At the r2SCAN meta-GGA level, Zr3N4 (I4132) shows an E_form of -1.72 eV/atom.
At the r2SCAN meta-GGA level, the Hf3Si2N6 (0001) surface (R-3m) (remark: on (0001), O nearest to Si, H to N) shows an activation barrier Ea for H2O(ads) dissociation calculated with the r2SCAN functional of 0.01 eV.
According to r²SCAN+rVV10, BiSbS3 (P213) has a mass density of 5.25 g/cm^3 and a cohesion energy of 3.18 eV/atom.
According to a learned potential (on structures that it relaxed and DFT didn't), La2NiSiO6 (R-3) (ion: O, by: vacancy, directions: 3) has an Em(V_O) for 3D percolation (MLIP) of 0.92 eV.
According to revTPSS, TaNbRu6 (Fm-3m) has a mass density of 12.73 g/cm^3 and a total density of states (TDOS) at EF of 1.06 per eV per atom.
According to r²SCAN+rVV10, Mg14SnTe16 (Cm) has a shear modulus G of 13 GPa and a tensile modulus of 33 GPa.
At the r2SCAN meta-GGA level, Sc3ZrN (R3m) (remark: the magnetic order is undecided) shows a largest atomic magnetic moment of 0.47 Bohr magnetons, a saturation magnetization of 0.12 T, a magnitude of the spin polarization at the Fermi level of 11 % and a FM stabilisation energy against the most favourable competing order of 3 meV per magnetic atom.
At the r²SCAN, without spin-orbit coupling, over all directions level, LiGaO2 (I41/amd) shows a CBM effective mass of 0.37 mₑ.